crystal	method	remark	neutral-state formation energy with body-centred cubic molybdenum as the reference phase [eV]	neutral-state formation energy at the Mo-rich chemical potential limit [eV]	neutral-state formation energy at the S-rich chemical potential limit [eV]
adatom of Mo on free-standing monolayer MoS2 (2H) under 2% biaxial compression	HSE06 hybrid DFT	the same atoms are lower as another defect; not checked against measurements	4.70	4.70	7.58